orthorhombic Ti₄Pt₂Si₃Ge in Amm2, no. 38 by N12 -> formation energy -1.03 eV per atom
Cu3Al in Pmmn by vdW-DF -> density of states within about 0.2 eV of the Fermi level 0.310 states/eV per atom
trigonal Au₇Ni₂ in P-31m, no. 162, uniaxial [1-100] strain of -0.5% by EAM (force field) -> volume 15.8 Å³ per atom
Ta2W6NbCr in Amm2 by r2SCAN -> density 16.68 g/cm³, mean distance to the nearest neighbour 2.712 Å, lattice constant a 3.173 Å, lattice constant b 4.507 Å, lattice constant c 22.42 Å, mean distance from the Cr site to its 8 nearest neighbours 2.714 Å
monoclinic Co₅NiGe₄ in Pm, no. 6 by r2SCAN -> magnetic moment 0.51 μB per atom
tetragonal FeAlSn in I4mm, no. 107 by PBEsol -> density of states within about 0.2 eV of the Fermi level 0.211 states/eV per atom, mean Fermi velocity 5.523 10⁵ m/s, spin polarisation near the Fermi level 74.68 %, shear modulus (Hill average) 61.53 GPa, Young's modulus (Hill average) 159.2 GPa, elastic constant C11 182.2 GPa
cubic NiZnAs in F-43m, no. 216 by HSE12s -> computed band gap 0.00 eV
rhombohedral Ge₂AlTaO₆ in R-3, no. 148 by HSE06 -> computed smallest direct gap 3.574 eV